Computed values

- CaIn<sub>2</sub>S<sub>4</sub> in Cccm, #66, evaluated at temperature T = 300 K: r2SCAN meta-GGA lattice thermal conductivity (a) 2.4 W/(m K), lattice thermal conductivity (b) 0.99 W/(m K), lattice thermal conductivity (c) 1.1 W/(m K)